compound	space group	case	functional	remark	result
gas-phase dissociation Hf(MeCp)2Me(OMe)⁺ → Hf(MeCp)Me(OMe)⁺ + MeCp	-	-	ωB97M-V//ωB97X-D3(BJ)	not checked against measurements	fragmentation energy at 0 K 2.31 eV
P42/mnm SnO2 containing 5.7×10²⁰ Ta atoms/cm³ in place of 2.08% of the Sn atoms	-	neutral dopants in a periodic supercell, undoped r2SCAN lattice parameters, without SOC	LAK on r²SCAN geometries	not checked against measurements	ΔE_VBM (doped minus undoped, host cores aligned) -0.019 eV; Bloch spectral weight of the VB edge 98 %; tantalum character of the valence band edge 0.0 %; energy shift of the bottom of the conduction band on doping, with the cores of the host atoms lined up 0.030 eV; Bloch character retained by the conduction band edge 99 %; fraction of the conduction band edge state on tantalum 0.6 %
Ru-for-Cu substitution at the (101)[010] symmetric tilt grain boundary in the θ phase CuAl2	-	1 solute atom per 0.92 nm²	RPBE	not checked against measurements; a lower structure of the clean boundary exists	E_seg at the most stable segregation site, relative to a substitutional site in bulk CuAl2 (negative if bound) -0.25 eV
gas-phase dissociative ionization e⁻ + PhEt → C8H9⁺ (SMILES C[CH]c1ccccc1) + H + 2 e⁻	-	parent molecule: ethylbenzene	ωB97M-V//ωB97X-D3(BJ)	-	thermochemical threshold E_th(0 K) 10.43 eV
one Al atom on free-standing monolayer 1H-MoS2 with a 21.8° tilt boundary of pentagons and heptagons, with S-S bonds	-	at its deepest site	r²SCAN+rVV10	the spin state depends on the k-mesh	Hirshfeld spin moment of Al 0.00 Bohr magnetons; total spin moment M_tot 3 Bohr magnetons
V_O near the a-SiO2/a-InGaZnO4 interface	-	0.8 Å from interface 1 on the amorphous InGaZnO4 side	TASK	one site in one model; shallow levels aren't counted; a lower structure may be missing	most stable defect charge state with the Fermi energy at the amorphous InGaZnO4 valence-band edge 2 e; defect charge state with the Fermi level at the conduction band edge of amorphous InGaZnO4 0.00 e
F_O in free-standing monolayer SnO	-	-	r²SCAN+rVV10 + spin-orbit coupling	such values missed their lab check	(2−/−) level relative to the valence band maximum 3.80 eV; (2−/−) level's depth below the conduction band minimum -0.40 eV; ε(-1/-2) vs. vacuum -2.06 eV
F⁻ attack on a Si(OH)F2-OSiH3 cluster representing SiO2 with Si–O bond rupture in aqueous medium	-	3 additional explicit H₂O, etchant at 1 mol L⁻¹, associative reaction path	ωB97M-V/SMD//B3LYP-D4	this method missed its lab check; no saddle was found, so a constrained structure stands in for it	TS1 electronic energy relative to the free reactants (Si-F bond forms) -43.4 kJ/mol
a-In–Ga–Zn–O with cation ratio In:Ga:Zn = 1:1:2	-	Zn atom (bonded to 6 O; to 5 O without the defect; 2.66 Å from the defect) at interstitial H (charge +1; as a hydroxyl; nearest metals In at 2.5 Å, In at 2.6 Å, Zn at 2.7 Å, In at 2.8 Å and Zn at 2.8 Å)	LAK on r²SCAN geometries	such values missed their lab check; a learned potential made the glass	C_Q(⁶⁷Zn) 23.2 MHz
the gas-phase dissociative electron attachment e⁻ + AgCl(PMe3) → Ag(PMe3)⁻ (as loosely held pieces) + Cl	-	-	ωB97M-V//ωB97X-D3(BJ)	not checked against measurements	thermochemical threshold E_th(0 K) 3.75 eV
short-circuited Al(111)/HfO2(001)/Al(111) capacitor with a polar Pca2_1 film	-	8 cation layers thick, fcc Al strained to match the film, abrupt interfaces, single domain, polarization referenced to cubic fluorite	r²SCAN+rVV10	not checked against measurements	average out-of-plane polar cation–anion displacement in the bulk 0.29 Å
the reaction cyclo[CH2CHCHCHCHCH]* → C6H6* + H* on Si-terminated tetragonal MoSi2(112)	-	-	rev-vdW-DF2	this method missed its lab check	E_a from the adsorbed reactant 0.77 eV
pristine Ru(0001)	-	reaction [C2H5O]* + Ru(tmm)(CO)3 → [C2H5O]Ru(tmm)(CO)2* + CO (Ru(tmm)(CO)3 = tricarbonyl(trimethylenemethane)ruthenium) at a full inhibitor layer of ethanol (bound by EtOH → C2H5O* + ½ H2; 5.7 per nm²), 1.57 nm² supercell	rev-vdW-DF2//r²SCAN+rVV10	not checked against measurements; from a constrained structure, not a true saddle	transition-state energy relative to the separated reactants 3.59 eV; reaction barrier from the adsorbed state 3.96 eV
antipolar Pbca phase of ZrO2 with 6.25% Ge substitution on the cation sublattice	-	Zr30Ge2O64 SQS supercell, one configuration, matched to the polar phase's (001) plane at 0% biaxial strain, own lowest-energy orientation	r²SCAN+rVV10	-	average AIM (Bader) charge of Ge 2.49 e; average AIM (Bader) charge of Zr 2.69 e; average AIM (Bader) charge of O -1.34 e
the gas-phase reaction Zr(NMe2)3(OH) → Zr(NMe2)2(OH) + NMe2	-	-	PBE0-D3(BJ)	not checked against measurements	reaction enthalpy for bond cleavage at 298 K 348.1 kJ/mol; ΔS(298 K, 1 bar) for the reaction 170 J/(mol K)
aqueous cleavage of the Si-As bond of SiH2(OH)-AsH2 (a cluster model of arsenic-doped silicon) by OH⁻	-	3 additional explicit H₂O, etchant at 1 mol L⁻¹, associative reaction path	ωB97M-V/SMD//B3LYP-D4	this method missed its lab check; the change with temperature is unreliable	Gibbs free energy of activation ΔG‡ at 80 °C for the greatest climb from the reactants or any previously reached minimum 53.8 kJ/mol; log10(k_Eyring/s⁻¹) per bond at 80 °C with 1 mol/L etchant 4.9
single Cu atom on freestanding monolayer h-BN with one N vacancy	-	at the site where it settles coming from above	r²SCAN+rVV10	this method missed its lab check	Δz from the sheet mid-plane (positive upward) 1.64 Å
breakup of surface-bound CCC into adsorbed C2 and a C adatom on the ruthenium/silicon-terminated (110) face of RuSi with the CsCl crystal structure	-	-	optB88-vdW//rev-vdW-DF2	not checked against measurements	energy of reaction with all species adsorbed separately 0.12 eV
H-covered Si(001)-2×1, strained by +3.0% in its plane	-	reaction Ge2H6(g) + H* → GeH3* + GeH4(g) (exchange with a surface group; the molecule's Ge atom gives one of its own H atoms to the leaving group, and takes the surface's) at a surface Si atom, 2.51 nm² surface cell	ωB97M-V//r²SCAN+rVV10 with a CCSD(T) cluster correction	not checked against measurements	adsorption energy of the reactant before it reacts (negative values mean binding) -0.52 eV; energy of reaction between isolated reactants and isolated products -0.17 eV; pre-desorption reaction energy, from separated reactants to adsorbed products -0.39 eV; desorption energy of the gaseous product 0.22 eV
C solute at the Σ9(221)[1-10] STGB in fcc Rh	-	1 solute atom per 0.87 nm²	GGA-PBEsol	the same calculation in r2SCAN missed its lab check	solute binding energy at the most stable site relative to an interstitial site in bulk Rh, negative if bound -0.65 eV
AlScAu2	Fm-3m, no. 225	cell and coordinates from the r²SCAN meta-GGA	GGA-PBEsol	-	average Fermi velocity 7.79 ×10⁵ m/s
first-order saddle point on the gas-phase protolysis pathway from WF6 + HCOOH to W(HCOO)F5 + HF	-	singlet pathway	ωB97X-V	-	interatomic distance R(H-F) of the incipient bond 0.97 Å; Mayer bond index for the forming H-F bond 0.86
cubic diamond (C)	-	Mg_C, charge 0, spin 1, about C3v symmetry, nucleus: Mg with 12 C at 1.83 to 2.56 Å, part of the defect, 1.86 Å from the atom with the most spin	PBEsol on HSE06 geometries	not a gapped ground state in this method	²⁵Mg quadrupolar coupling constant C_Q -15.8 MHz; Voronoi atomic spin population ρ 0.129 electrons
otherwise uncovered Si0.5Ge0.5(001)-2×1, commensurate with the silicon lattice at −2.0% strain	-	reaction H* + H* → H2(g) (recombinative desorption) at the two atoms of one dimer (Si-H and Si-H), 2.36 nm² surface cell	transition-state theory on RPBE//r²SCAN+rVV10	r2SCAN+rVV10 missed its lab check on barriers; one random arrangement of the alloy	log₁₀ of the first-order rate constant for barrier crossing at 400 °C, in s⁻¹ -3.2; log₁₀ of the first-order rate constant for barrier crossing at 600 °C, in s⁻¹ 0.6; log₁₀ of the first-order rate constant for barrier crossing at 800 °C, in s⁻¹ 3.1; log₁₀ of the first-order rate constant for barrier crossing at 1000 °C, in s⁻¹ 4.7